Simulation summary

Pt3PdSi4 (Pm) (+2.25% biaxial strain in the (010) plane) was studied in r2SCAN, where its DOS within ~0.2 eV of E<sub>F</sub> equals 0.236 states/eV per atom.

CdSiSb<sub>2</sub> (P4/mmm) (at the lattice parameters of CuSiSb<sub>2</sub>) was studied in rev-vdW-DF2, where its DOS within ~0.2 eV of E<sub>F</sub> equals 0.464 states/eV per atom.

AgCuAl (Imm2) (+2% [001] uniaxial strain) was studied in PBEsol, where its DOS within ~0.2 eV of E<sub>F</sub> equals 0.240 states/eV per atom and its mean Fermi speed equals 10.83 10⁵ m/s.

Within PBEsol, Fe<sub>2</sub>Co<sub>5</sub>Ni (P4/mmm) is found to have a DOS within ~0.2 eV of E<sub>F</sub> of 1.112 states/eV per atom, a DOS spin polarization near E<sub>F</sub> of -61.44 % and a largest atomic spin magnetic moment of 2.349 μB.

Within LDA, Mn2InB2 (Cmmm) is found to have a DOS within ~0.2 eV of E<sub>F</sub> of 0.736 states/eV per atom.

TaNbCN (R3m) was studied in r2SCAN, where its DOS within ~0.2 eV of E<sub>F</sub> equals 0.269 states/eV per atom and its mean Fermi speed equals 8.371 10⁵ m/s.

RuPdNi<sub>2</sub>Ge<sub>4</sub> (Pm) was studied in r2SCAN, where its DOS within ~0.2 eV of E<sub>F</sub> equals 0.292 states/eV per atom.

Within PBE+D3, InGaAsSb (P3m1) is found to have a DOS within ~0.2 eV of E<sub>F</sub> of 0.119 states/eV per atom.

CoAg (P-6m2) (ε<sub>biax</sub> = -3% in the (11-20) plane) was studied in PBEsol, where its DOS within ~0.2 eV of E<sub>F</sub> equals 1.193 states/eV per atom, its mean Fermi speed equals 2.839 10⁵ m/s, its DOS spin polarization near E<sub>F</sub> equals -75.36 %, its largest atomic spin magnetic moment equals 1.727 μB and its mean in-plane stress (negative in compression) equals -6.186 GPa.

PtNi<sub>3</sub> (P2/m) (4 GPa) was studied in PBE, where its DOS within ~0.2 eV of E<sub>F</sub> equals 1.388 states/eV per atom, its mean Fermi speed equals 2.779 10⁵ m/s, its DOS spin polarization near E<sub>F</sub> equals -54.33 % and its largest atomic spin magnetic moment equals 0.687 μB.

Within WC, Sr2PbNbO6 (P4/mmm) is found to have a DOS within ~0.2 eV of E<sub>F</sub> of 0.085 states/eV per atom, an elastic tensor component C<sub>11</sub> of 282.1 GPa, an elastic tensor component C<sub>12</sub> of 64.30 GPa, an elastic tensor component C<sub>13</sub> of 48.98 GPa, an elastic tensor component C<sub>33</sub> of 242.9 GPa and an elastic tensor component C<sub>44</sub> of -80.22 GPa.

TiPt<sub>2</sub>CoSi<sub>4</sub> (Pm) (-0.75% [010] uniaxial strain) was studied in PBE, where its DOS within ~0.2 eV of E<sub>F</sub> equals 0.409 states/eV per atom, its strain-induced change in total energy equals 0.418 meV atom⁻¹ and its uniaxial stress σ (positive in tension) equals -0.889 GPa.

An ultrathin sheet of NbS<sub>2</sub> (at the lattice parameters of HfS<sub>2</sub>) was studied in PBEsol, where its DOS within ~0.2 eV of E<sub>F</sub> equals 0.855 states/eV per atom.

Within PBEsol, PtIrSi<sub>2</sub> (Pmn2<sub>1</sub>) (ε<sub>biax</sub> = -1% in the (001) plane) is found to have a DOS within ~0.2 eV of E<sub>F</sub> of 0.132 states/eV per atom, a strain-induced change in total energy of 3.629 meV atom⁻¹ and a mean in-plane stress (negative in compression) of -3.969 GPa.

Within PBE, CoCu<sub>3</sub> (Cmmm) is found to have a DOS within ~0.2 eV of E<sub>F</sub> of 0.683 states/eV per atom, a DOS spin polarization near E<sub>F</sub> of -48.57 % and a largest atomic spin magnetic moment of 1.380 μB.

SiSn (R3m) ([11-20] axis strained by -2.25%, remaining dimensions unchanged) was studied in LAK, where its DOS within ~0.2 eV of E<sub>F</sub> equals 0.067 states/eV per atom, its strain-induced change in total energy equals 5.280 meV atom⁻¹ and its uniaxial stress σ (positive in tension) equals -2.652 GPa.